Crystal & Symmetry & Theory & Remark & Result \\
\hline
Sc$_{4}$InGaO & Cmcm & r2SCAN & - & Sc-3d N(E$_{F}$) per eV per Sc atom 0.28; In-5s N(E$_{F}$) per eV per In atom 0.007; In-5p N(E$_{F}$) per eV per In atom 0.068; Ga-4s N(E$_{F}$) per eV per Ga atom 0.006; Ga-4p N(E$_{F}$) per eV per Ga atom 0.068; O-2p N(E$_{F}$) per eV per O atom 0.008 \\
CrMn5Co2 & I4/mmm & r2SCAN & - & bulk modulus B 109 GPa \\
Zr2IrGa2 & P4/mbm & r2SCAN & - & mean net atomic charge of Zr from Bader analysis 1.52 e; mean net atomic charge of Ir from Bader analysis -1.60 e; mean net atomic charge of Ga from Bader analysis -0.72 e \\
Sc2TiN3 & I4/mmm & r2SCAN & - & absolute value of eQV_zz/h at the titanium nucleus 22.3 MHz; highest NQR transition frequency for Ti 4.77 MHz \\
Mg$_{3}$Ga$_{8}$ & C2/m & r2SCAN & - & mean Bader atomic volume of magnesium 6.9 Å^3; mean Bader atomic volume of gallium 22.6 Å^3 \\
Pd$_{6}$InGe & P4/mmm & r2SCAN & - & number of 4s electrons per germanium atom in filled states 1.5; E$_{F}$-referenced center of mass of the occupied Ge 4s partial DOS -8.36 eV; number of 4p electrons per germanium atom in filled states 2.4; E$_{F}$-referenced center of mass of the occupied Ge 4p partial DOS -4.34 eV \\
CsCuWS4 & P21/m & r2SCAN+rVV10 & - & number of 5p electrons per cesium atom in filled states 6.0; cesium 5p band centre (filled states only, valence band top at zero) -8.01 eV; number of 3d electrons per copper atom in filled states 9.6; copper 3d band centre (filled states only, valence band top at zero) -2.28 eV; number of 5d electrons per tungsten atom in filled states 4.7; number of 3p electrons per sulfur atom in filled states 4.6 \\
MgPt$_{3}$In$_{2}$ & P2/m & r2SCAN & - & ρλ product along the least favorable axis 22.1 ×10⁻¹⁶ Ω m² \\
Fr2VOF4·H2O & C2/c & HSE06 & - & calculated energy gap 4.2 eV \\
OsBe$_{3}$ & I4/mmm & r2SCAN shifted to the HSE06 gap & - & ordinary index n$_{o}$ at 589 nm (E ⊥ c) 4.76; index of refraction along c at a wavelength of 589 nm 5.99 \\
La$_{3}$CoO$_{7}$ & Cmcm & HSE06 & - & calculated energy gap 0.2 eV \\
Tl2MnSnCl6 & R-3 & r2SCAN+U+rVV10 & - & DOS effective mass m$_{d}$* of the conduction band 0.76 m_e; N$_{c}$ at 300 K 1.7e+19 cm⁻³; energy of the next same-spin conduction band above the lowest conduction band 0.38 eV; m$_{h}$* 1.5 m_e; hole density-of-states effective mass 2.4 m_e; effective DOS N$_{v}$ (T = 300 K) 9.2e+19 cm⁻³ \\
BaAg$_{5}$Al$_{7}$ & Imm2 & r2SCAN & - & DOS at the Fermi level 0.24 per eV per atom \\
La$_{3}$GeP & Pmmn & r2SCAN+rVV10 & metallic, and in good metals electrons carry most of the heat & ratio of bulk to shear moduli (K/G) 2.18; speed of longitudinal sound waves 4.06 km/s; transverse speed of sound 2.16 km/s; average acoustic velocity 2.42 km/s; Θ$_{D}$ 233 K; minimum phonon thermal conductivity 0.49 W/(m·K) \\
Rb$_{3}$PuBr$_{6}$ & P2$_{1}$/c & r2SCAN+rVV10 shifted to the HSE06 gap & - & static refractive index n(0) 1.63; electronic contribution to the dielectric constant 2.66; real refractive index (589 nm) 1.65; static electronic birefringence 0.007; Δn at 589 nm 0.007; constringence 47 \\
Lu$_{2}$Ni$_{2}$Al & Immm & r2SCAN & - & 450 nm reflectance 50 %; 550 nm reflectance 53 %; 633 nm reflectance 56 %; 650 nm reflectance 57 % \\
Ru$_{4}$Al$_{3}$Si & P4/mmm & r2SCAN & metallic, and in good metals electrons carry most of the heat & ratio of bulk to shear moduli (K/G) 1.88; speed of longitudinal sound waves 7.01 km/s; transverse speed of sound 3.91 km/s; average acoustic velocity 4.35 km/s; Θ$_{D}$ 551 K; minimum phonon thermal conductivity 1.5 W/(m·K) \\
VFe$_{2}$Pt$_{9}$ & P4/mmm & r2SCAN & - & formation enthalpy -0.4 eV atom⁻¹ \\
K2Cm2Ti3O10 & I4/mmm & r2SCAN & - & largest sphere-integrated spin magnetisation 6.56 Bohr magnetons \\
Na3NpSn2Se6 & C2/m & r2SCAN+rVV10 & - & mean Bader atomic volume of sodium 9.7 Å^3; mean Bader atomic volume of neptunium 20.3 Å^3; mean Bader atomic volume of tin 21.7 Å^3; mean Bader atomic volume of selenium 35.9 Å^3 \\
gallaborane & C2/c & r2SCAN+rVV10 & - & mean net atomic charge of Ga from Bader analysis 1.26 e; mean net atomic charge of B from Bader analysis 1.79 e; mean net atomic charge of H from Bader analysis -0.51 e \\
Zr$_{2}$WZn & P4/mmm & r2SCAN & - & mean net atomic charge of Zr from Bader analysis 1.19 e; mean net atomic charge of W from Bader analysis -1.41 e; mean net atomic charge of Zn from Bader analysis -0.98 e \\
RbInZrF$_{6}$ & P-31c & r2SCAN & - & E_above_hull 81 meV/atom; cohesive energy 4.89 eV atom⁻¹; ρ 4.08 g/cm3 \\
Ir$_{4}$Zn$_{2}$InSn & P4/mmm & r2SCAN & - & plasma frequency ω$_{p}$ 5.29 eV; √⟨v_F²⟩ 9.97 ×10⁵ m/s; resistivity–mean free path product (ρλ) 19.1 ×10⁻¹⁶ Ω m²; minimum plasma energy ħω_p 5.28 eV; plasma frequency along the direction where it is highest 5.29 eV; ρλ along the most favorable axis 19.1 ×10⁻¹⁶ Ω m² \\